Computed values

When a sheet of GeSb2S2Te2 is calculated with DFT-PBE (remark: doubtful), the ionization potential is 4.85 eV.
When a sheet of SnS2 is calculated with DFT-PBEsol, the ionization potential is 6.81 eV.
We ran DFT-HSE06 on a sheet of PbSnO2 (+1.5% uniaxial strain along a shortest lattice vector, other dimensions held) (remark: doubtful) and found that its ionization potential is 6.29 eV.
When a 2D sheet of HgSbSeS2 (+3.2% biaxial strain in its plane) is calculated with PBE+D3(BJ), the ionization potential is 6.03 eV.
We ran HSE06@PBE on a 2D sheet of BiSb3Se2Te4 (-0.5% uniaxial strain along a shortest lattice vector) and found that its ionization potential is 5.13 eV.
We ran DFT-PBE on a 2D sheet of ZrSSe (on the lattice of PtSSe) and found that its ionization potential is 5.67 eV.
We ran revPBE+SOC on a 2D sheet of MoSe2 (on the lattice of MoS2) and found that its ionization potential is 4.95 eV.
We ran vdW-DF-cx on a 2D sheet of ordered MoS1.5Se0.5 (+1% biaxial strain in its plane) (remark: doubtful) and found that its ionization potential is 6.10 eV.
When a 2D sheet of ordered MoTe1.5S0.5 (+1.2% biaxial strain in its plane) is calculated with optB88-vdW (remark: doubtful), the ionization potential is 4.82 eV.
We ran DFT-PBE on a 2D sheet of AlBP2 and found that its ionization potential is 5.33 eV.
We ran DFT-PBE on a 2D sheet of CdMnCl4 (-2% uniaxial strain in its plane, at right angles to a shortest lattice vector) and found that its ionization potential is 6.51 eV.
When a 2D sheet of PbSe is calculated with DFT-PBE, the ionization potential is 4.54 eV.
When a 2D sheet of WTe2 is calculated with DFT-PBE, the ionization potential is 4.70 eV.
When a sheet of Sb2SeTe2 (+1.2% biaxial strain in its plane) is calculated with DFT-PBE, the ionization potential is 5.10 eV.
We ran DFT-PBEsol on a 2D sheet of LiBr (+0.8% biaxial strain in its plane) and found that its ionization potential is 7.27 eV.
We ran PBEsol+D3(BJ) on a sheet of AgBr (on the lattice of AgI) and found that its ionization potential is 6.31 eV.
When a 2D sheet of WSe2 (-1% biaxial strain in its plane) is calculated with HSE06@PBE, the ionization potential is 5.21 eV.
We ran DFT-PBE on a 2D sheet of ordered ScSbSe0.5STe1.5 and found that its ionization potential is 5.37 eV.
When a sheet of HfZrS4 is calculated with DFT-PBEsol, the ionization potential is 6.35 eV.
When a 2D sheet of ordered GaTe0.5Se0.25S0.25 (-2.4% biaxial strain in its plane) is calculated with DFT (LDA) (remark: doubtful), the ionization potential is 5.33 eV.
When a 2D sheet of In2GaSe3 is calculated with DFT-PBEsol, the ionization potential is 5.86 eV.
We ran DFT-PBE on a sheet of SbInSeTe2 (remark: doubtful) and found that its ionization potential is 4.92 eV.
When a sheet of PbO is calculated with SCAN, the ionization potential is 4.78 eV.
When a 2D sheet of InI is calculated with HSEsol, the ionization potential is 5.10 eV.
We ran DFT-r2SCAN on a sheet of WMoTe4 (-1.6% biaxial strain in its plane) and found that its ionization potential is 4.89 eV.
We ran HSE06@PBE on a sheet of HfSn2SSe5 (remark: doubtful) and found that its ionization potential is 6.44 eV.
When a 2D sheet of TiSn2SSe5 is calculated with DFT-r2SCAN (remark: doubtful), the ionization potential is 5.83 eV.
We ran LDA+U on a 2D sheet of CoNiBr4 and found that its ionization potential is 6.97 eV.
We ran DFT-PBEsol on a 2D sheet of AgBiCl4 and found that its ionization potential is 6.22 eV.
When a 2D sheet of ordered Hf0.5Ti0.5SSe (+0.5% uniaxial strain along a shortest lattice vector) is calculated with DFT-HSE06, the ionization potential is 6.04 eV.
We ran PBEsol+D3(BJ) on a 2D sheet of GaS and found that its ionization potential is 6.29 eV.
When a 2D sheet of TiSn3S8 (on the lattice of ZrSn3S8) is calculated with DFT-PBEsol, the ionization potential is 6.53 eV.